r2SCAN meta-GGA run on Hf1 In3 Pt12 in P4/mmm finished: unscreened plasma frequency = 3.48 eV, √⟨v_F²⟩ = 3.36 ×10⁵ m/s, resistivity–mean free path product (ρλ) = 15.0 ×10⁻¹⁶ Ω m², plasma frequency along the direction where it is lowest = 3.02 eV, largest principal plasma frequency = 3.69 eV, resistivity scaling figure of merit ρλ for the best axis = 13.2 ×10⁻¹⁶ Ω m²
r2SCAN meta-GGA run on BaCu2Zn in Pmmn finished: unscreened plasma frequency = 4.34 eV, √⟨v_F²⟩ = 5.37 ×10⁵ m/s, resistivity–mean free path product (ρλ) = 15.8 ×10⁻¹⁶ Ω m², plasma frequency along the direction where it is lowest = 1.94 eV, largest principal plasma frequency = 5.16 eV, resistivity scaling figure of merit ρλ for the best axis = 11.5 ×10⁻¹⁶ Ω m²
r2SCAN meta-GGA run on Sc2Mo4In3C3 in C2/c finished: unscreened plasma frequency = 2.10 eV, √⟨v_F²⟩ = 2.26 ×10⁵ m/s, resistivity–mean free path product (ρλ) = 26.9 ×10⁻¹⁶ Ω m², plasma frequency along the direction where it is lowest = 1.83 eV, largest principal plasma frequency = 2.32 eV, resistivity scaling figure of merit ρλ for the best axis = 22.0 ×10⁻¹⁶ Ω m²
r2SCAN meta-GGA run on Au1 In1 Pt4 in P2₁/m finished: unscreened plasma frequency = 5.04 eV, √⟨v_F²⟩ = 5.18 ×10⁵ m/s, resistivity–mean free path product (ρλ) = 10.7 ×10⁻¹⁶ Ω m², plasma frequency along the direction where it is lowest = 4.51 eV, largest principal plasma frequency = 5.46 eV, resistivity scaling figure of merit ρλ for the best axis = 9.07 ×10⁻¹⁶ Ω m²
r2SCAN meta-GGA run on Ga3 Pd4 Si1 Sr2 in P4̄m2 finished: unscreened plasma frequency = 4.53 eV, √⟨v_F²⟩ = 5.82 ×10⁵ m/s, resistivity–mean free path product (ρλ) = 14.7 ×10⁻¹⁶ Ω m², plasma frequency along the direction where it is lowest = 3.09 eV, largest principal plasma frequency = 5.11 eV, resistivity scaling figure of merit ρλ for the best axis = 11.7 ×10⁻¹⁶ Ω m²
r2SCAN meta-GGA run on C1 N1 Ti6 Zn2 in Fm3̄m finished: unscreened plasma frequency = 3.31 eV, √⟨v_F²⟩ = 3.04 ×10⁵ m/s, resistivity–mean free path product (ρλ) = 14.2 ×10⁻¹⁶ Ω m², charge-current spin polarization Pj = -7 %
r2SCAN meta-GGA run on Al1 Cu1 La1 Ni1 in R3m finished: unscreened plasma frequency = 4.64 eV, √⟨v_F²⟩ = 5.01 ×10⁵ m/s, resistivity–mean free path product (ρλ) = 12.6 ×10⁻¹⁶ Ω m², plasma frequency along the direction where it is lowest = 3.16 eV, largest principal plasma frequency = 5.22 eV, resistivity scaling figure of merit ρλ for the best axis = 10.3 ×10⁻¹⁶ Ω m²
r2SCAN meta-GGA run on Ge4 La2 Mn1 Ni1 in Amm2 finished: unscreened plasma frequency = 2.20 eV, √⟨v_F²⟩ = 2.75 ×10⁵ m/s, resistivity–mean free path product (ρλ) = 31.3 ×10⁻¹⁶ Ω m², plasma frequency along the direction where it is lowest = 1.72 eV, largest principal plasma frequency = 2.62 eV, resistivity scaling figure of merit ρλ for the best axis = 24.1 ×10⁻¹⁶ Ω m²
r2SCAN meta-GGA run on Au4 Sc2 Sn1 Zn1 in R3̄m finished: unscreened plasma frequency = 4.81 eV, √⟨v_F²⟩ = 6.15 ×10⁵ m/s, resistivity–mean free path product (ρλ) = 14.1 ×10⁻¹⁶ Ω m², plasma frequency along the direction where it is lowest = 4.75 eV, largest principal plasma frequency = 4.94 eV, resistivity scaling figure of merit ρλ for the best axis = 13.3 ×10⁻¹⁶ Ω m²
r2SCAN meta-GGA run on Cu1 Sc2 Si1 in Amm2 finished: unscreened plasma frequency = 2.65 eV, √⟨v_F²⟩ = 3.35 ×10⁵ m/s, resistivity–mean free path product (ρλ) = 24.6 ×10⁻¹⁶ Ω m², plasma frequency along the direction where it is lowest = 1.87 eV, largest principal plasma frequency = 3.68 eV, resistivity scaling figure of merit ρλ for the best axis = 13.7 ×10⁻¹⁶ Ω m²
r2SCAN meta-GGA run on Ga1 Nb1 Rh1 in P6̄2m finished: unscreened plasma frequency = 3.41 eV, √⟨v_F²⟩ = 3.55 ×10⁵ m/s, resistivity–mean free path product (ρλ) = 17.3 ×10⁻¹⁶ Ω m², plasma frequency along the direction where it is lowest = 2.57 eV, largest principal plasma frequency = 4.65 eV, resistivity scaling figure of merit ρλ for the best axis = 9.18 ×10⁻¹⁶ Ω m²
r2SCAN meta-GGA run on K2Cu2MgSe4 in C2/m finished: unscreened plasma frequency = 2.29 eV, √⟨v_F²⟩ = 2.72 ×10⁵ m/s, resistivity–mean free path product (ρλ) = 27.2 ×10⁻¹⁶ Ω m², plasma frequency along the direction where it is lowest = 1.04 eV, largest principal plasma frequency = 3.14 eV, resistivity scaling figure of merit ρλ for the best axis = 15.5 ×10⁻¹⁶ Ω m²